First-principles data

When Ba/Ta co-doped tetragonal ZrO2 (P42/nmc) with 3.12% Ba and 6.25% Ta on the cation sites (unstressed, disorder represented by a single Zr29Ta2BaO64 quasirandom cell) is calculated with r2SCAN+rVV10, the effective CN of O is 3.1 and the average bond length of O is 2.135 Å.
We ran r2SCAN+rVV10 on polar Pca2₁ Hf0.5Zr0.5O2 containing Gd on 6.25% of cation sites together with compensating O-site vacancies on 1.56% of O sites ((001) film, εxx = εyy = -2%, single SQS cell (Hf15Zr15Gd2O63)) and found that its effective CN of O is 3.4 and its average bond length of O is 2.125 Å.
We ran r2SCAN+rVV10 on polar Pca2₁ Hf0.5Zr0.5O2 containing Mg on 3.12% of cation sites together with compensating O-site vacancies on 1.56% of O sites (epitaxial constraint: polar phase (111), biaxial strain +3%, orientation of lowest energy for this phase, 1 SQS, Zr16Hf15MgO63) and found that its effective CN of O is 3.3 and its average bond length of O is 2.145 Å.
We ran r2SCAN+rVV10 on monoclinic (P21/c) Hf0.5Zr0.5O2 with Ba on 6.25% of the cation sites and compensating vacancies on 3.12% of the O sites (clamped to the polar phase's (001) plane at +2% biaxial strain, in its own lowest orientation, one quasi-random Hf15Zr15Ba2O62 cell) and found that its effective CN of O is 3.2 and its average bond length of O is 2.128 Å.
When polar Pca2₁ Hf0.5Zr0.5O2 containing Y on 6.25% of cation sites together with compensating O-site vacancies on 1.56% of O sites ((111) film, εxx = εyy = +1%, single SQS cell (Hf15Zr15Y2O63)) is calculated with r2SCAN+rVV10, the effective CN of O is 3.4 and the average bond length of O is 2.146 Å.
When Hf0.5Zr0.5O2:Si (6.25 cat%) in the monoclinic P21/c phase (epitaxial constraint: polar phase (001), biaxial strain -2%, orientation of lowest energy for this phase, 1 SQS, Hf15Zr15Si2O64) is calculated with r2SCAN+rVV10 (remark: the monoclinic phase is strongly distorted), the effective CN of O is 3.1 and the average bond length of O is 2.070 Å.
We ran r2SCAN+rVV10 on polar Pca2₁ Hf0.5Zr0.5O2 containing Ca on 3.12% of cation sites together with compensating O-site vacancies on 1.56% of O sites (epitaxial constraint: polar phase (001), biaxial strain -1%, orientation of lowest energy for this phase, 1 SQS, Zr16Hf15CaO63) and found that its effective CN of O is 3.4 and its average bond length of O is 2.129 Å.
We ran r2SCAN+rVV10 on Hf0.5Zr0.5O2:Ti (6.25 cat%) in the monoclinic P21/c phase (epitaxial constraint: polar phase (111), biaxial strain 0%, orientation of lowest energy for this phase, 1 SQS, Hf15Zr15Ti2O64) (remark: the monoclinic phase is strongly distorted) and found that its effective CN of O is 3.1 and its average bond length of O is 2.111 Å.
We ran r2SCAN+rVV10 on HfO2 (polar orthorhombic, No. 29) doped with Gd and Nb on 6.25% and 6.25% of the cation sites respectively (unstressed, disorder represented by a single Hf28Gd2Nb2O64 quasirandom cell) and found that its effective CN of O is 3.4 and its average bond length of O is 2.129 Å.
We ran r2SCAN+rVV10 on Hf0.5Zr0.5O2:Ge (6.25 cat%) in the monoclinic P21/c phase (epitaxial constraint: polar phase (111), biaxial strain -2%, orientation of lowest energy for this phase, 1 SQS, Hf15Zr15Ge2O64) (remark: the monoclinic phase is strongly distorted) and found that its effective CN of O is 3.1 and its average bond length of O is 2.097 Å.
We ran r2SCAN+rVV10 on Hf0.5Zr0.5O2 (Pca2₁) doped with Ce at 6.25% of the cation sublattice ((001) film, εxx = εyy = -2%, single SQS cell (Hf15Zr15Ce2O64)) and found that its effective CN of O is 3.4 and its average bond length of O is 2.129 Å.
When co-substituted antipolar Pbca-ZrO2 with Ta at a cation fraction of 3.12% and N at an anion fraction of 1.56% (unstressed, disorder represented by a single Zr31TaO63N quasirandom cell) is calculated with r2SCAN+rVV10, the effective CN of O is 3.4 and the average bond length of O is 2.145 Å.
We ran r2SCAN+rVV10 on monoclinic Hf0.5Zr0.5O2, space group P21/c, doped with lanthanum (6.25% of cation sites) and containing 1.56% compensating oxygen vacancies (epitaxial constraint: polar phase (001), biaxial strain -3%, orientation of lowest energy for this phase, 1 SQS, Hf15Zr15La2O63) and found that its effective CN of O is 3.3 and its average bond length of O is 2.112 Å.
When ZrO2 with the monoclinic P21/c structure and dual cation substitution by Al (12.5%) and W (6.25%) (unstressed, disorder represented by a single Zr26Al4W2O64 quasirandom cell) is calculated with r2SCAN+rVV10, the effective CN of O is 3.0 and the average bond length of O is 2.074 Å.
When Al/Ta co-doped tetragonal HfO2 (P42/nmc) with 12.5% Al and 12.5% Ta on the cation sites (unstressed, disorder represented by a single Hf24Al4Ta4O64 quasirandom cell) is calculated with r2SCAN+rVV10 (remark: the tetragonal cell is distorted, and is tetragonal only on average), the effective CN of O is 2.9 and the average bond length of O is 2.059 Å.
When monoclinic (P21/c) ZrO2 with La on 6.25% and Y on 6.25% of cation sites and compensating vacancies on 3.12% of O sites (unstressed, disorder represented by a single Zr28La2Y2O62 quasirandom cell) is calculated with r2SCAN+rVV10, the effective CN of O is 3.3 and the average bond length of O is 2.151 Å.